DFT results

Calculations on Ni$_{3}$Ga$_{2}$Ge (P$\bar{6}$m2, no. 187) with DFT-PBEsol yield a formation energy of -0.42 eV atom⁻¹.

Calculations on brannerite-type CdV$_{2}$O$_{6}$ (C2/m, no. 12) with r2SCAN+U yield a formation energy of -2.18 eV atom⁻¹.

Calculations on Li$_{2}$YScC$_{2}$ (P$\bar{4}$m2, no. 115) with DFT (r2SCAN) yield a formation energy of -0.28 eV atom⁻¹.

Calculations on Al2TiO5 (Pnnm) with hybrid DFT (HSE06) yield a formation energy of -3.09 eV atom⁻¹. As measured, Al2TiO5 (Cmcm) has a formation enthalpy of -2625.5 kJ/mol, or -3.4014 eV/atom (298 K).